RuNi₃Si₈ (space group No. 221) | DFT (PBEsol) | bulk modulus B 171 GPa
Ca₃Sr₃As₄P₂ (space group No. 189) | DFT (r2SCAN) | bulk modulus B 48 GPa
In₂AlGaO₆ (space group No. 8) | SevenNet-0+D3(BJ) (machine-learned potential) | bulk modulus B 71 GPa
CdZn₃TeSe₃ (space group No. 6) | Stillinger-Weber (force field) | bulk modulus B 66 GPa
Al₂S₂Te (space group No. 109) | DFT (PBEsol) | bulk modulus B 28 GPa
Sc3In2AlN6 (space group P2/m) | PET-OMAD-S (machine-learned potential) | bulk modulus B 196 GPa
Zr3AlC (space group Pm-3m) | DFT (PBEsol) | bulk modulus B 145 GPa
Ta₂NbN₃ (space group No. 194) | DFT (PBEsol) | bulk modulus B 345 GPa
Ti2Rh2AsP (space group P-4m2) | optB88-vdW | bulk modulus B 161 GPa
SrLa2Se3 (space group P-3m1) | hybrid DFT (HSE06) | bulk modulus B 61 GPa
B₄N₃P (space group No. 8) | DFT (PBEsol) | bulk modulus B 289 GPa
Hf₂Si₂TeSe (space group No. 99) | PET-MAD-S 1.6 (machine-learned potential) | bulk modulus B 54 GPa
Ca₂SnI₆ (space group No. 12) | rVV10 | bulk modulus B 16 GPa
Rb₃InP₂ (space group No. 72) | DFT (PBEsol) | bulk modulus B 18 GPa
Hg₄Be₃Se₂Te₅ (space group No. 160) | DFT (PBEsol) | bulk modulus B 49 GPa
Hf₂MoPd (space group No. 225) | DFT-LDA | bulk modulus B 191 GPa
NbRu2Cu (space group Fm-3m) | DFT (PBEsol) | bulk modulus B 249 GPa
Pd6In3Tl2Ga (space group Cmmm) | DFT (PBEsol) | bulk modulus B 127 GPa
Fe₂SnGe (space group No. 123) | PET-OMat-S (machine-learned potential) | bulk modulus B 142 GPa
Li2Hg2TeSe (space group C2/m) | hybrid DFT (HSE06) | bulk modulus B 18 GPa
Pt₂SSe₂Te (space group No. 156) | rVV10 | bulk modulus B 54 GPa
Ba2Sr2Ti2Se5S3 (space group P1) | MACE-MPA-0 (machine-learned potential) | bulk modulus B 27 GPa
HfWS₂Te₂ (space group No. 187) | DFT-LDA | bulk modulus B 50 GPa
La₂P (space group No. 141) | GAM | bulk modulus B 36 GPa
Na2SrSbH (space group P4/mmm) | PET-MAD-S 1.6 (machine-learned potential) | bulk modulus B 30 GPa
Li2SrPbBi2 (space group P-3m1) | DFT (PBEsol) | bulk modulus B 35 GPa
CaAg₄Sb₂ (space group No. 166) | DFT (PBEsol) | bulk modulus B 65 GPa
TaIrRuAl (space group No. 160) | MACE-MPA-0 (machine-learned potential) | bulk modulus B 278 GPa
Sr₂Zn₂In₂GaSn₃ (space group No. 5) | DFT (PBEsol) | bulk modulus B 48 GPa
TiWMoIr (space group No. 216) | DFT (PBEsol) | bulk modulus B 277 GPa
WGeSi (space group No. 22) | SevenNet-l3i5 (machine-learned potential) (remark: doubtful: it relaxed to a cell whose proportions differ from the given one's by over 8%) | bulk modulus B 192 GPa
Mg₂Hg₂Te₃Se (space group No. 42) | B3LYP+SOC | bulk modulus B 36 GPa